DFT results

Q: What does r²SCAN give for Co3ScSi7 in R-3c?
A: The quadrupole coupling size (Co) is 49.4 MHz and the highest NQR line (Co) is 10.4 MHz.

Q: What does r²SCAN give for PtCoZr4 in P4/mcc?
A: The sizes of spin moments (with spin-orbit coupling, Co) is 0.43 μB.

Q: What does r²SCAN give for Co4La3Si4 in I-43m?
A: The net magnetic moment is 0.00 μB/atom.

Task: estimate the r²SCAN result for Mg6InSn12 in R-3.
Answer: electrons per atom (filled shells, In 5s) 1.4, band centre from the Fermi level (filled shells, In 5s) -5.43 eV, electrons per atom (filled shells, In 5p) 2.4, band centre from the Fermi level (filled shells, In 5p) -4.35 eV, electrons per atom (filled shells, Sn 5s) 1.7 and band centre from the Fermi level (filled shells, Sn 5s) -6.78 eV